We ran SCAN+rVV10 on the (11-20) facet of CCrNW in P3m1, #156 (film thickness 4.2 Å) (remark: doubtful: it includes the strain energy of another functional's geometry) and found that its surface energy σ is 3.50 J m⁻². When O substituting for F in Hg3S2F2 in I213 (25% O) is calculated with HSE06 hybrid DFT, the M_tot per cell is 1 μ_B and the highest spin magnetic moment among all atomic sites is 0.708 μ_B. When the (110) facet of AlCoIrMn in F-43m, #216 (film thickness 6.2 Å) is calculated with DFT (PBEsol), the total magnetic moment per atom is 0.99 Bohr magnetons per atom. When the point defect Sn_Sb (site 5 of 5) in AlGa5PSb5 in P1, #1 (site fraction 1/10) is calculated with rev-vdW-DF2, the computed energy separation between the highest filled and lowest empty states is 0.000 eV. When Nb14PtSn in Cmmm is calculated with r2SCAN-L, the D(E) averaged from about 0.4 eV below to about 0.4 eV above EF is 1.046 states/eV per atom. When the (100) facet of Ga2O3 in Pbcn, #60 (film thickness 11.0 Å) is calculated with DFT (PBEsol), the surface energy σ is 1.24 J m⁻². We ran PET-MAD-S 1.6 (machine-learned potential) on the (100) facet of AlGeSc in P4/nmm, #129 (film thickness 3.9 Å) and found that its surface energy σ is 1.27 J m⁻². When As2S5 in Fdd2, #43 is calculated with DFT (PBEsol), the static dielectric constant ε0 is 9.9.